At the DFT-PBEsol level, Hf3Cu4SiGe (P-6) shows an average volume per atom of 15 Å³ per atom.
According to hybrid DFT (HSE06), Co2 In1 Mn1 (Fm-3m) (remark: doubtful) has a bulk modulus B of 88 GPa.
At the PET-OMat-S (machine-learned potential) level, HgIn4P4S (R3m) shows a lowest zone-center optical phonon frequency (negative if imaginary) of 25.43 cm-1.
According to mBJ, ilmenite-type ZnTiO3 (R-3) (+2% biaxial strain in the (0001) plane) has a me* of 3.12 m0.